formula; space group; case; functional; result
Ni3Al; Fm-3m; -; AM05; frequency of the lowest Γ-point optical mode (negative values denote imaginary frequencies) 210.3 1/cm
Ag2CdSe4; I41/a; at 8 GPa; DFT (r2SCAN); frequency of the lowest Γ-point optical mode (negative values denote imaginary frequencies) -36.05 1/cm
Li2Te; P4/nmm; -; DFT-PBEsol; frequency of the lowest Γ-point optical mode (negative values denote imaginary frequencies) 70.34 1/cm
CuAsTe; P-3m1, No. 164; -; DFT (r2SCAN); frequency of the lowest Γ-point optical mode (negative values denote imaginary frequencies) 40.19 1/cm
Li5AgCu4; Cmmm; -0.75% uniaxial strain along [100]; MACE-MPA-0 (machine-learned potential); frequency of the lowest Γ-point optical mode (negative values denote imaginary frequencies) 61.56 1/cm
Ni3PtO6; R3, No. 146; +3% biaxial strain in (0001), no Poisson relaxation; DFT (r2SCAN); frequency of the lowest Γ-point optical mode (negative values denote imaginary frequencies) 161.7 1/cm
Mg2SiGeBi4; I-4; -; DFT-PBEsol; frequency of the lowest Γ-point optical mode (negative values denote imaginary frequencies) 16.38 1/cm
Sc2CH2; P-3m1, No. 164; (0001) plane strained biaxially by +1%; DFT-PBEsol; frequency of the lowest Γ-point optical mode (negative values denote imaginary frequencies) 217.0 1/cm
paramontroseite VO2; -; +2% biaxial strain in (001), no Poisson relaxation; DFT (r2SCAN); frequency of the lowest Γ-point optical mode (negative values denote imaginary frequencies) -50.34 1/cm
Ga3RhCa; I4mm, No. 107; -; DFT-PBEsol; "frequency of the lowest Γ-point optical mode (negative values denote imaginary frequencies) 83.47 1/cm; basal-plane resistivity due to electron-phonon scattering at room temperature 26.73 μΩ-cm; 300 K lattice-scattering resistivity along c 33.54 μΩ-cm; λe-ph 0.801; electron mean free path at room temperature 4.098 nm"
CoSrO6Br; P312, No. 149; in the SrCoO6I lattice; hybrid DFT (HSE06); frequency of the lowest Γ-point optical mode (negative values denote imaginary frequencies) 111.2 1/cm
CuLaAg; P4/nmm, No. 129; -; hybrid DFT (HSE06); frequency of the lowest Γ-point optical mode (negative values denote imaginary frequencies) 71.99 1/cm
ZnCdSn2O6; R3; -; DFT-PBEsol; frequency of the lowest Γ-point optical mode (negative values denote imaginary frequencies) 97.50 1/cm
Zn3PbS2Se2; Pm, No. 6; -; DFT (LDA); frequency of the lowest Γ-point optical mode (negative values denote imaginary frequencies) 31.02 1/cm
AuAgMg2Ba; I4mm, No. 107; -; hybrid DFT (HSE06); frequency of the lowest Γ-point optical mode (negative values denote imaginary frequencies) 68.24 1/cm
MgTe; R3m, No. 160; at a pressure of 1.5 GPa; DFT (r2SCAN); "frequency of the lowest Γ-point optical mode (negative values denote imaginary frequencies) 34.84 1/cm; average lattice thermal conductivity at room temperature 10.39 W/m-K; in-plane (⊥ c) lattice thermal conductivity at room temperature 10.40 W/m-K; phonon thermal conductivity along the c-axis at room temperature 10.38 W/m-K; orientation-averaged phonon thermal conductivity at room temperature for isotopically pure material 10.80 W/m-K"
Zn2Mg4S4TeSe; Cm, No. 8; sheared by +3% between the [001] and [010] axes; hybrid DFT (HSE06); frequency of the lowest Γ-point optical mode (negative values denote imaginary frequencies) 63.11 1/cm
TlTeS; Cmcm, No. 63; at a pressure of 4.5 GPa; DFT (r2SCAN); frequency of the lowest Γ-point optical mode (negative values denote imaginary frequencies) 39.04 1/cm
HfLi2I6; R-3, No. 148; -; PET-OMat-S+D3(BJ) (machine-learned potential); frequency of the lowest Γ-point optical mode (negative values denote imaginary frequencies) 55.58 1/cm
Ta2SrBa3O9; P-3m1, No. 164; +2.4% biaxial strain in (10-10), no Poisson relaxation; HISS; frequency of the lowest Γ-point optical mode (negative values denote imaginary frequencies) -78.71 1/cm
CuYSrSe3; Cmcm, No. 63; -; hybrid DFT (HSE06); frequency of the lowest Γ-point optical mode (negative values denote imaginary frequencies) 47.10 1/cm
Pd2MgBa; R-3m, No. 166; -; DFT (r2SCAN); frequency of the lowest Γ-point optical mode (negative values denote imaginary frequencies) 58.30 1/cm
Al2NiPtCu2; P4mm, No. 99; -; hybrid DFT (HSE06); frequency of the lowest Γ-point optical mode (negative values denote imaginary frequencies) 100.5 1/cm
CrB-type VB; -; [010] axis strained by -2.4%, remaining dimensions unchanged; hybrid DFT (HSE06); frequency of the lowest Γ-point optical mode (negative values denote imaginary frequencies) 262.6 1/cm
ordered Sc0.5In0.5N; P4/nmm, No. 129; -; DFT-PBEsol; frequency of the lowest Γ-point optical mode (negative values denote imaginary frequencies) 114.8 1/cm
SiH3Cl; Cmc21; at 4 GPa; vdW-DF-cx; frequency of the lowest Γ-point optical mode (negative values denote imaginary frequencies) 81.01 1/cm
Fe3PtCo2; Cmmm; -; DFT-PBEsol; frequency of the lowest Γ-point optical mode (negative values denote imaginary frequencies) 136.1 1/cm
AsVO4; I41/amd, No. 141; -; SevenNet-l3i5 (machine-learned potential); frequency of the lowest Γ-point optical mode (negative values denote imaginary frequencies) -269.3 1/cm
ordered In0.25Al0.75P0.5Sb0.5; R3m, No. 160; (0001) plane strained biaxially by +1.5%; PET-OMat-S (machine-learned potential); frequency of the lowest Γ-point optical mode (negative values denote imaginary frequencies) 41.40 1/cm
Pb3Sn2Si3; Cmm2, No. 35; -; DFT (r2SCAN); frequency of the lowest Γ-point optical mode (negative values denote imaginary frequencies) 16.13 1/cm
ordered InAs0.25P0.75; Pm-3m, No. 221; -; GFN1-xTB (tight binding); frequency of the lowest Γ-point optical mode (negative values denote imaginary frequencies) 32.11 1/cm
cubic ReO3; Pm-3m, No. 221; at a pressure of 3 GPa; DFT-PBEsol; "frequency of the lowest Γ-point optical mode (negative values denote imaginary frequencies) 372.4 1/cm; λe-ph 0.197; electron mean free path at room temperature 27.24 nm"